Calculations on non-crystalline W0.68Ta0.21Si0.11 with r²SCAN (remark: a learned potential made the glass) yield a harmonic heat capacity (500 K) of 0.147 J/(g K) and a harmonic heat capacity (600 K) of 0.148 J/(g K). With r2SCAN+rVV10, we obtain for amorphous Ge43Si20Se37 (remark: a learned potential made the glass) a harmonic heat capacity (500 K) of 0.365 J/(g K) and a harmonic heat capacity (600 K) of 0.369 J/(g K). Calculations on Mg0.5Si0.5O1.5 glass with r2SCAN+rVV10 (remark: a learned potential made the glass) yield a harmonic heat capacity (500 K) of 1.02 J/(g K) and a harmonic heat capacity (600 K) of 1.08 J/(g K). With r²SCAN, we obtain for non-crystalline Zr0.62Nb0.22Si0.06P0.1 (remark: a learned potential made the glass) a harmonic heat capacity (500 K) of 0.298 J/(g K) and a harmonic heat capacity (600 K) of 0.300 J/(g K). Calculations on Sn0.15As0.5Sb0.05Se0.3 glass with r2SCAN+rVV10 (remark: a learned potential made the glass) yield a harmonic heat capacity (500 K) of 0.289 J/(g K) and a harmonic heat capacity (600 K) of 0.290 J/(g K). Calculations on SiCaBOxNy glass (Si:Ca:B = 86:8:6, O:N = 65:35) with r2SCAN+rVV10 (remark: a learned potential made the glass) yield a harmonic heat capacity (100 K) of 0.229 J/(g K), a harmonic heat capacity (150 K) of 0.380 J/(g K), a harmonic heat capacity (200 K) of 0.511 J/(g K), a harmonic heat capacity (250 K) of 0.624 J/(g K), a harmonic heat capacity (300 K) of 0.720 J/(g K) and a harmonic heat capacity (400 K) of 0.865 J/(g K). Calculations on amorphous Sn79Si13Zn8 oxide with r2SCAN+rVV10 (remark: a learned potential made the glass) yield a harmonic heat capacity (500 K) of 0.479 J/(g K) and a harmonic heat capacity (600 K) of 0.497 J/(g K). With r2SCAN+rVV10, we obtain for Si0.56Al0.32Zr0.12O1.84 glass (remark: a learned potential made the glass) a harmonic heat capacity (100 K) of 0.243 J/(g K), a harmonic heat capacity (150 K) of 0.386 J/(g K), a harmonic heat capacity (200 K) of 0.507 J/(g K), a harmonic heat capacity (250 K) of 0.606 J/(g K), a harmonic heat capacity (300 K) of 0.687 J/(g K) and a harmonic heat capacity (400 K) of 0.807 J/(g K). With r2SCAN+rVV10, we obtain for Ti0.57Hf0.26Ta0.17O2.085 glass (remark: a learned potential made the glass) a harmonic heat capacity (500 K) of 0.492 J/(g K) and a harmonic heat capacity (600 K) of 0.510 J/(g K). With r²SCAN, we obtain for non-crystalline Co0.64Fe0.26B0.1 (remark: a learned potential made the glass; some cells are partly ordered) a harmonic heat capacity (500 K) of 0.448 J/(g K) and a harmonic heat capacity (600 K) of 0.454 J/(g K). Calculations on Si0.71Mg0.29O1.71 glass with r2SCAN+rVV10 (remark: a learned potential made the glass) yield a harmonic heat capacity (500 K) of 0.999 J/(g K) and a harmonic heat capacity (600 K) of 1.06 J/(g K). Calculations on Sn0.59In0.27Ga0.14O1.79 glass with r2SCAN+rVV10 (remark: a learned potential made the glass) yield a harmonic heat capacity (500 K) of 0.447 J/(g K) and a harmonic heat capacity (600 K) of 0.462 J/(g K). With r2SCAN+rVV10, we obtain for Hf0.62Si0.38O2 glass (remark: a learned potential made the glass) a harmonic heat capacity (500 K) of 0.414 J/(g K) and a harmonic heat capacity (600 K) of 0.433 J/(g K). Calculations on amorphous Ga27Ge5Se68 with r2SCAN+rVV10 (remark: a learned potential made the glass) yield a harmonic heat capacity (500 K) of 0.321 J/(g K) and a harmonic heat capacity (600 K) of 0.323 J/(g K). With r2SCAN+rVV10, we obtain for In0.8Zr0.12Hf0.08O1.6 glass (remark: a learned potential made the glass) a harmonic heat capacity (500 K) of 0.414 J/(g K) and a harmonic heat capacity (600 K) of 0.425 J/(g K). Calculations on Ge0.28Te0.45Se0.1S0.17 glass with r2SCAN+rVV10 (remark: a learned potential made the glass) yield a harmonic heat capacity (100 K) of 0.192 J/(g K), a harmonic heat capacity (150 K) of 0.226 J/(g K), a harmonic heat capacity (200 K) of 0.243 J/(g K), a harmonic heat capacity (250 K) of 0.253 J/(g K), a harmonic heat capacity (300 K) of 0.259 J/(g K) and a harmonic heat capacity (400 K) of 0.265 J/(g K). With r2SCAN+rVV10, we obtain for Si–C–H glass (21 at.% Si, 51 at.% C and 28 at.% H, 2.037 g/cc) (remark: a learned potential made the glass; the alloy has partly unmixed) a harmonic heat capacity (100 K) of 0.230 J/(g K), a harmonic heat capacity (150 K) of 0.409 J/(g K), a harmonic heat capacity (200 K) of 0.581 J/(g K), a harmonic heat capacity (250 K) of 0.739 J/(g K), a harmonic heat capacity (300 K) of 0.880 J/(g K) and a harmonic heat capacity (400 K) of 1.11 J/(g K). With r2SCAN+rVV10, we obtain for Hf0.56Zr0.44O2 glass (remark: a learned potential made the glass) a harmonic heat capacity (100 K) of 0.133 J/(g K), a harmonic heat capacity (150 K) of 0.204 J/(g K), a harmonic heat capacity (200 K) of 0.259 J/(g K), a harmonic heat capacity (250 K) of 0.300 J/(g K), a harmonic heat capacity (300 K) of 0.330 J/(g K) and a harmonic heat capacity (400 K) of 0.368 J/(g K). With r²SCAN, we obtain for non-crystalline Fe0.71W0.15B0.14 (remark: a learned potential made the glass) a harmonic heat capacity (100 K) of 0.179 J/(g K), a harmonic heat capacity (150 K) of 0.245 J/(g K), a harmonic heat capacity (200 K) of 0.283 J/(g K), a harmonic heat capacity (250 K) of 0.306 J/(g K), a harmonic heat capacity (300 K) of 0.320 J/(g K) and a harmonic heat capacity (400 K) of 0.337 J/(g K). Calculations on amorphous (In2O3)0.349(Ga2O3)0.238(ZrO2)0.413 with r2SCAN+rVV10 (remark: a learned potential made the glass) yield a harmonic heat capacity (500 K) of 0.487 J/(g K) and a harmonic heat capacity (600 K) of 0.502 J/(g K). Calculations on Sn0.8Ge0.2O2 glass with r2SCAN+rVV10 (remark: a learned potential made the glass) yield a harmonic heat capacity (100 K) of 0.161 J/(g K), a harmonic heat capacity (150 K) of 0.242 J/(g K), a harmonic heat capacity (200 K) of 0.306 J/(g K), a harmonic heat capacity (250 K) of 0.355 J/(g K), a harmonic heat capacity (300 K) of 0.392 J/(g K) and a harmonic heat capacity (400 K) of 0.440 J/(g K). Calculations on HfLaOxNy glass (Hf:La = 67:33, O:N = 64:36) with r2SCAN+rVV10 (remark: a learned potential made the glass) yield a harmonic heat capacity (500 K) of 0.306 J/(g K) and a harmonic heat capacity (600 K) of 0.314 J/(g K). Calculations on amorphous Al77Si23 oxide with r2SCAN+rVV10 (remark: a learned potential made the glass) yield a harmonic heat capacity (100 K) of 0.226 J/(g K), a harmonic heat capacity (150 K) of 0.396 J/(g K), a harmonic heat capacity (200 K) of 0.547 J/(g K), a harmonic heat capacity (250 K) of 0.672 J/(g K), a harmonic heat capacity (300 K) of 0.773 J/(g K) and a harmonic heat capacity (400 K) of 0.915 J/(g K). Calculations on non-crystalline Fe0.68Co0.09P0.23 with r²SCAN (remark: a learned potential made the glass) yield a harmonic heat capacity (500 K) of 0.475 J/(g K) and a harmonic heat capacity (600 K) of 0.481 J/(g K).